{"formula": "Na2Mo2O7", "sg": "#64", "xc": "DFT-r2SCAN", "formation energy [eV per atom]": -2.21, "measured": "formation enthalpy -2245.1 kJ/mol, or -2.1153 eV/atom (298 K)"}
{"formula": "Rb12Zn17GeS24", "sg": "C2", "xc": "DFT-r2SCAN", "formation energy [eV per atom]": -1.10}
{"formula": "Fe4AlSi3", "sg": "#146", "xc": "DFT-r2SCAN", "formation energy [eV per atom]": -0.26}
{"formula": "In3AsSe6", "sg": "#2", "xc": "r2SCAN+rVV10", "formation energy [eV per atom]": -0.51}